Computed values

[PET-OMat-S (machine-learned potential)] Ca2MnIr4P3 [P-4m2] (remark: not the ground state): bulk modulus B0 = 148 GPa
[SevenNet-0 (machine-learned potential)] NbVMn2 [P4/mmm]: bulk modulus B0 = 214 GPa
[r2SCAN] Zn6S5Se [C222]: bulk modulus B0 = 76 GPa
[r2SCAN] RhPtGe [F-43m]: bulk modulus B0 = 205 GPa
[PET-MAD-S 1.6 (machine-learned potential)] Au4Cu2Zn3 [C2/m]: bulk modulus B0 = 116 GPa
[PBEsol] Ba2EuCu6Al3 [C2/m]: bulk modulus B0 = 57 GPa